* hydroxylated β-Ga2O3(010) surface (5.8 terminal OH nm⁻², 5.8 bridging OH nm⁻²) after substitution of F for 11.6 OH nm⁻², 1.37 nm² cell: r2SCAN+rVV10 (remark: a rebuilt layer, which a real surface needn't reach) vacuum-level shift ΔE_vac from the unmodified surface, with the slab-interior potential as reference 2.73 eV
* Si(110)-H surface with 3.2 nm⁻² of additional adsorbed H on top of one H per top Si atom, 1.25 nm² cell: r2SCAN+rVV10 (remark: a rebuilt layer, which a real surface needn't reach; this method missed its lab check on level shifts) vacuum-level shift ΔE_vac from the unmodified surface, with the slab-interior potential as reference 0.04 eV
* initially clean bixbyite In2O3(111) after adsorption of 1.7 HF/nm², 1.78 nm² cell: HSE06//r2SCAN+rVV10 vacuum-level shift ΔE_vac from the unmodified surface, with the slab-interior potential as reference -0.32 eV
* HBr-adsorbed a-HfO2 (7.5 HBr/nm², initially bare surface), 1.20 nm² cell: rev-vdW-DF2//r2SCAN+rVV10 (remark: a rebuilt layer, which a real surface needn't reach; one patch of a glass that a learned potential made) vacuum-level shift ΔE_vac from the unmodified surface, with the slab-interior potential as reference 1.01 eV